## BaHgInPd (space group R3m, #160)
r2SCAN+SOC results
formation energy: -0.55 eV per atom

## ordered Ga0.4Al0.6As0.6Sb0.4 (space group Imm2, #44), ε_biax = +3% in the (001) plane, all other strains zero
DFT-HSE06 results
calculated smallest direct gap: 1.168 eV
energy relative to the unstrained cell: 19.86 meV/atom
mean in-plane stress, positive in tension: 3.921 GPa